Calculations on In on the Zn site (InZn) in cubic Zn4P6N12O in I-43m, cubic (1 of 8 replaced) with GAM yield a net spin magnetisation per cell of 0.998 μB and a largest local magnetic moment (spin contribution) of 0.313 μB.

Calculations on Li substituting for Pt in L10 NiPt in P4/mmm (1 in 16) with PET-OMat-S (machine-learned potential) yield a ΔE_sub of -0.35 eV.